Simulation summary

reactant complex of the gas-phase oxidative addition Mo(CH2CHCH2)Cp(CO) + SiH2Cl2 → MoH(CH2CHCH2)(SiHCl2)Cp(CO), singlet state by PBE0-D3(BJ)//ωB97X-D3(BJ) (remark: not checked against measurements) => enthalpy at 298 K relative to the separated reactants -66.9 kJ/mol
reactant complex of the gas-phase ligand exchange Ni(tmeda)Cl2 + BH3 → NiH(tmeda)Cl + BH2Cl, triplet; tmeda: tetramethylethylenediamine by PW6B95-D3(BJ)//ωB97X-D3(BJ) (remark: not checked against measurements) => enthalpy at 298 K relative to the separated reactants -65.4 kJ/mol
an intermediate of the gas-phase reaction Si(CH3)3(N(CH3)2) + Si(NH2)4 → Si(CH3)3(NH2) + Si(NH2)3(N(CH3)2), singlet, with both the old and the new bonds; second reactant: a molecular model of an amino group; surface modeled: silicon nitride by ωB97M-V//ωB97X-D3(BJ) (remark: not checked against measurements) => enthalpy at 298 K relative to the separated reactants 95.8 kJ/mol
pre-reaction complex of the gas-phase ligand exchange SiH₂Cl₂ + AlI₃ → SiHCl₂I + AlHI₂, singlet state by PW6B95-D3(BJ)//ωB97X-D3(BJ) (remark: not checked against measurements) => enthalpy at 298 K relative to the separated reactants -38.5 kJ/mol
reactant complex of the gas-phase abstraction Cu(iPr-amd) + Cl → Cu(CH3CH(CH3)NC(CH3)NC(CH3)CH3) + HCl, doublet; iPr-amd: N,N'-diisopropylacetamidinate by PBE0-D3(BJ)//ωB97X-D3(BJ) (remark: not checked against measurements) => enthalpy at 298 K relative to the separated reactants -343.1 kJ/mol
the reactant complex of the gas-phase ligand exchange Ti(N(CH3)2)2Cl2 + AlH3 → TiH(N(CH3)2)Cl2 + AlH2(N(CH3)2), singlet by PW6B95-D3(BJ)//ωB97X-D3(BJ) (remark: not checked against measurements) => enthalpy at 298 K relative to the separated reactants -99.4 kJ/mol
reactant complex of the gas-phase reaction Al(CH3CH(CH3)O)(CH3)2 + SiH3OH → Al(CH3CH(CH3)O)(OSiH3)(CH3) + CH4, singlet; second reactant: a molecular model of a lone silanol, in its smallest model; surface modeled: silica by PBE0-D3(BJ)//ωB97X-D3(BJ) (remark: not checked against measurements) => enthalpy at 298 K relative to the separated reactants -100.5 kJ/mol
CH₃CH₂SH···Si(O)(OSiH₃)₃ reactant complex on the gas-phase pathway to CH₂CH₂SH + Si(OH)(OSiH₃)₃, doublet; second reactant: a molecular model of a non-bridging oxygen, which is an Si-O radical; surface modeled: silica by PBE0-D3(BJ)//ωB97X-D3(BJ) (remark: not checked against measurements) => enthalpy at 298 K relative to the separated reactants -76.5 kJ/mol
intermediate of the gas-phase insertion Co(tmeda)Cl2 + SiH2 → Co(SiH2Cl)(tmeda)Cl, quartet, with both the old and the new bonds, off the path; tmeda: tetramethylethylenediamine by r2SCAN-D4//ωB97X-D3(BJ) (remark: not checked against measurements) => enthalpy at 298 K relative to the separated reactants -116.9 kJ/mol
reactant complex (RC) for RhCl(CO)₂ + HN(CH₃)₂ → Rh(N(CH₃)₂)(CO)₂ + HCl (protolysis, gas phase), singlet state by PW6B95-D3(BJ)//ωB97X-D3(BJ) (remark: not checked against measurements) => enthalpy at 298 K relative to the separated reactants -162.0 kJ/mol
reactant complex for Al(CH₃)₃ + cyclo[OSiH₂OSiH₂OSiH₂] → Al(OSiH₂OSiH₂OSiH₂CH₃)(CH₃)₂ in the gas phase, singlet; second reactant: a molecular model of a siloxane ring of three Si; surface modeled: silica by PBE0-D3(BJ)//ωB97X-D3(BJ) (remark: not checked against measurements) => enthalpy at 298 K relative to the separated reactants -58.4 kJ/mol
exit-channel complex of the gas-phase C₆H₅NH₂ + Si(OCH₃)(OSiH₃)₃ → Si(OH)(OSiH₃)₃ + C₆H₅NHCH₃ reaction, singlet; second reactant: a molecular model of a methoxy group; surface modeled: silica by PBE0-D3(BJ)//ωB97X-D3(BJ) (remark: not checked against measurements) => enthalpy at 298 K relative to the separated reactants -73.1 kJ/mol